Simulation summary

Crystal & System & Functional & Remark & ¹¹⁵In C_Q [MHz] \\
\hline
amorphous InZnO_x (In/Zn = 5/1) & In atom (bonded to 5 O; to 6 O without the defect; 2.36 Å from the defect) at an O vacancy holding two H (charge 0; as two H on metals; the missing O was bonded to 3 In; nearest metals In at 1.8 Å, In at 2.3 Å, In at 2.4 Å, In at 3.1 Å and In at 3.3 Å) & LAK on r2SCAN geometries & such values missed their lab check, which had only other elements; a learned potential made the glass & 93 \\